Calculated properties

W on Cd's site in Mg3CdTe4 (P-43m) (an ordered alloy) was studied in DD-RSH-CAM, where its shortest W–Te separation, defect charge 0 equals 2.77 angstrom and its off-center displacement of W (charge state 0) equals 0.03 angstrom.